[GGA-PBEsol] polar Pca2₁ phase of ZrO2 with 6.25 cat.% Er and compensating vacancies on 1.56% of O sites, (001) film with εxx = εyy = -2% in the film plane, one Zr30Er2O63 SQS supercell, homogeneous reversal via space group Pbcm, O atoms traversing the cation planes (remark: the same calculation in r2SCAN+rVV10 missed its lab check; real films switch at far lower fields): forward intrinsic coercive field (maximum-slope estimate from the switching path) = 17.3 MV/cm, theoretical intrinsic coercivity from the steepest slope of the polarization-reversal path, backward = 16.3 MV/cm
[r2SCAN meta-GGA] polar orthorhombic (Pca21) ZrO2, (101) film at -2% biaxial strain, uniform polarization reversal with the polar and spacer layers swapping roles (remark: the same calculation in r2SCAN+rVV10 missed its lab check; real films switch at far lower fields): forward intrinsic coercive field (maximum-slope estimate from the switching path) = 7.2 MV/cm, theoretical intrinsic coercivity from the steepest slope of the polarization-reversal path, backward = 7.2 MV/cm
[r2SCAN+rVV10] polar orthorhombic (Pca21) HfO2 with Si on 3.12% of the cation sites and Sn on 3.12% of the cation sites, fully relaxed, one Hf30SiSnO64 SQS, uniform shift-across (SA) switching path through Pbcm, O passing through the cation planes (remark: this method missed its lab check; real films switch at far lower fields): forward intrinsic coercive field (maximum-slope estimate from the switching path) = 20.1 MV/cm, theoretical intrinsic coercivity from the steepest slope of the polarization-reversal path, backward = 20.0 MV/cm
[DFT-LDA] O-deficient orthorhombic Pca2_1 ZrO2 with uncompensated vacancies on 3.12% of the O sites, (111) film strained -2% biaxially, Zr32O62 model cell, polarization reversed uniformly by way of the tetragonal structure (remark: the same calculation in r2SCAN+rVV10 missed its lab check; real films switch at far lower fields): forward intrinsic coercive field (maximum-slope estimate from the switching path) = 10.1 MV/cm, theoretical intrinsic coercivity from the steepest slope of the polarization-reversal path, backward = 10.6 MV/cm